First-principles data

An isolated sheet of niobium molybdenum rhenium sulfide NbMoReS6 (Cm, No. 8) (1 layer) was studied in PBE0, where its VBM depth below vacuum equals 6.46 eV.
Within DFT-PBE, the Sb_{Pb} defect in lead zirconium titanium oxide Pb2ZrTiO6 (I4mm, No. 107) (1 in 8) is found to have a lattice constant a of 5.716 Å, a c lattice constant of 8.642 Å, an average nearest-neighbor distance at the 4-coordinate dopant site of 2.156 Å and a relative change in mean atomic volume of -0.947 %.
Within DFT-PBEsol, the indium gallium aluminum phosphide In3Ga4AlP8 (Pm, No. 6) is found to have a calculated maximum gap around the Fermi energy of 0.971 eV and a calculated ε(lowest unoccupied) − ε(highest occupied) of 0.971 eV.
The (11-20) surface of CoNi2Si6 (P-3m1) (7.6 Å film) was studied in DFT-PBEsol, where its workfunction equals 4.95 eV.
The (110) surface plane of L21 SnMnNi2 (8.6 Å film) was studied in DFT-PBE, where its γ_surf equals 1.21 J/m^2.
Se substituting for P in B2PN (P-4m2) (1 in 8) was studied in DFT-PBEsol (remark: doubtful), where its net spin magnetisation per cell equals 0.001 Bohr magnetons and its largest atomic spin magnetic moment equals 0.000 Bohr magnetons.
The neutral V_{Mg} defect in ilmenite-type SnMgO3 (R-3, No. 148) (40-atom cell) was studied in DFT-PBE, where its net spin magnetisation per cell equals 2 Bohr magnetons and its largest atomic spin magnetic moment equals 0.328 Bohr magnetons.
Within DFT (LDA), the neutral V_{Ni} defect in Zr2Ni intermetallic (I4/mcm, No. 140) (24-atom cell) is found to have a mean outward relaxation of the nearest neighbours around the defect of -0.001 Å and a maximum host-atom displacement of 0.076 Å.